Calculated properties

Task: estimate the r²SCAN result for Cs$_3$YTa$_2$O$_8$ (P$\bar{3}$m1).
Answer: E$_f$ -2.90 eV atom⁻¹

Task: estimate the r²SCAN+U result for AgCuNi$_2$F$_8$ (Cmmm).
Answer: F 2p electron count per atom (filled states) 5.7 and barycentre of the filled part of the F 2p band referenced to the valence band edge E$_v$ -3.83 eV

Task: estimate the r²SCAN with spin–orbit coupling result for AuCr$_4$Se$_8$ (F$\bar{4}$3m).
Answer: m$_L$(Au) with spins along the a direction 0.042 μB and m$_L$(Cr) with spins along the a direction -0.012 μB

Q: What does r²SCAN+rVV10 give for K$_3$Sm$_2$AcTe$_6$ (C2/m)?
A: The E$_f$ is -1.70 eV atom⁻¹.

Task: estimate the r²SCAN result for CaMg$_5$Ag$_2$ (Immm).
Answer: ε″ (interband, 0.5 eV) 105, ε″ (interband, 0.75 eV) 62, ε″ (interband, 1 eV) 26, ε″ (interband, 1.25 eV) 15, ε″ (interband, 1.5 eV) 13 and ε″ (interband, 2 eV) 9.0

Task: estimate the r²SCAN result for BaMg$_2$Ge$_2$ (I4/mmm).
Answer: C11 111 GPa, C12 14.9 GPa, C13 27.3 GPa, C33 76.8 GPa, C44 48.1 GPa and C66 35.2 GPa

Q: What does r²SCAN give for BiMg$_2$O$_2$(PO$_4$) (Cmcm)?
A: The B/G is 1.96, the longitudinal wave velocity is 5.61 km/s, the transverse speed of sound is 3.09 km/s, the average acoustic velocity is 3.44 km/s, the θ$_{Debye}$ is 444 K and the theoretical minimum κ$_L$ is 1.2 W/(m K).

Q: What does r²SCAN give for Y2Bi2O7 (Fd-3m)?
A: The C$_{abs}$/V of a small sphere in water (400–700 nm) is 4.6 μm²/μm³ and the C$_{abs}$/V of a small sphere in water (700–1350 nm) is 0.28 μm²/μm³.